Computed values

At the r2SCAN level, wurtzite GaN with Mg on 16.7% of the cation sites and Hf on 16.7% of the cation sites ((0001) film at -2% biaxial strain, one quasi-random Ga32Mg8Hf8N48 cell, lowest unconstrained path found for polarization reversal in 48 formula units) (remark: not checked against measurements) shows a ferroelectric switching barrier of 81.3 meV per formula unit.
According to DD-PBE0 on HSE06 geometries, Ge on Si's site next to Zr on Si's site in alpha-quartz SiO2 [P3221] (charge -1, spin 1/2, about C1 symmetry, nucleus: Zr with 5 O at 1.92 to 2.57 Å, part of the defect, 3.15 Å from the atom with the most spin) (remark: a lower, rearranged state exists; the isotropic part is numerically unsure by about 3 MHz; the isotropic part lacks core polarization) has an a_iso(⁹¹Zr) of -2.04 MHz.
According to r2SCAN+rVV10//rev-vdW-DF2, adsorbed Ni(CH2CHCH2)2 on NiAl(110) (mixed Al/Ni termination, CH2CHCH2 precoverage 2.1 nm⁻²) (simulation cell of 0.94 nm² in the surface plane) (remark: the same calculation in rev-vdW-DF2 missed its lab check on clean surfaces) has a surface binding energy of the adsorbate, E_b (negative if bound) of -0.89 eV and a change in adsorbate binding energy from the clean surface (positive = weakened, negative = strengthened) of 0.21 eV.
At the rev-vdW-DF2 level, adsorbed SiHCl3 on bare Cu(100) (not dissociated, surface concentration 0.99E14 cm-2) (remark: the same calculation in r2SCAN+rVV10 missed its lab check; at best metastable, as a reacted form is lower in r2SCAN+rVV10) shows an adsorption energy, negative when adsorption is favourable of -0.43 eV.